formula; space group; case; functional; remark; result
aqueous cleavage of the Si-Si bond of SiH-Si at a corner of a ten-atom cage cut from silicon and capped with H, as on a (111) face (a cluster model of silicon) by water (helped by NH3); -; 3 additional explicit water molecules, 1 M etchant, direct pathway without adduct formation; ωB97M-V/SMD//B3LYP-D4; this method missed its lab check; "G(reactant complex) − G(separated reactants) at 25 °C 25.5 kJ mol⁻¹; G(TS1) − G(separated reactants) for Si–O formation, Si–Si cleavage and H transfer at 25 °C 79.0 kJ mol⁻¹; ΔG of the intermediate vs. separated reactants (bond broken, new group bound to the center, 25 °C) 67.4 kJ mol⁻¹; G_rel of the 2nd TS (H transfer, 25 °C, reference: reactants at infinite separation) 88.8 kJ mol⁻¹; free energy of the product complex with respect to the isolated reactants at 25 °C -11.2 kJ mol⁻¹"
CuZn; Pm-3m; fully relaxed (112)[-1-11] shear deformation; RPBE; "not checked against measurements; so low a stress is rough, and there may be a later peak; the crystal gives way abruptly"; engineering shear strain γ at the ideal shear strength 4.9 %
SiO2/4H-SiC structure with polar interfaces; -; "C atom (bonded to 3 Si at 1.87 to 1.89 Å and 1 Sb at 2.09 Å; bonded to the added Sb; 1.4 Å into the 4H-SiC from the interface at the Si face (0001) of 4H-SiC) at a Si dangling bond (backed by three C) with Sb in place of the Si (charge +1; spin moment 1 μB; 0.5 Å into the 4H-SiC from the interface at the Si face (0001) of 4H-SiC) in a stack"; HSE06 hybrid DFT; one small model of the interface; IAO partial charge on C in the ground state -1.05 e
monoclinic zirconia; -; Mn_Zr center, charge 0, spin 3/2, about C1 symmetry, nucleus: O with 1 Mn at 2.03 Å and 3 Zr at 2.18 to 2.29 Å, 2.03 Å from the atom with the most spin; PBEsol on HSE06 geometries; -; "isotropic hyperfine interaction with the oxygen-17 nucleus 0.69 MHz; anisotropic ¹⁷O hyperfine coupling constant b (A∥ = a + 2b) 1.58 MHz; electric quadrupole interaction constant eQV_zz/h of O-17 -3.32 MHz; atomic spin population (Voronoi partitioning) -0.003 electrons"